crystal, functional, remark, thermochemical threshold energy at 0 K [eV]
dissociative electron attachment to gas-phase IrFCl2 yielding Cl⁻ and IrFCl, r2SCAN-D4//ωB97X-D3(BJ), not checked against measurements, -0.80
gas-phase electron-impact dissociative ionization ReH + e⁻ → Re⁺ + H + 2e⁻, B2GP-PLYP-D3(BJ)//ωB97X-D3(BJ), not checked against measurements, 9.87